Simulation summary

Crystal	Space group	Method	Remark	Average electron effective mass [m_e]
RbNaPb$_{2}$As$_{2}$	No. 156	AM05	doubtful	0.33